Computed values

CsAu2P [Cmcm], (010) surface, 21.6 Å film | HSE06 | theoretical VBM–CBM gap 1.62 eV
Zr2Mo2C3 (11-20) surface [#160], 7.9 Å thin film | HSE06 (remark: doubtful: it includes the strain energy of another functional's geometry) | E_surf 2.60 J/m2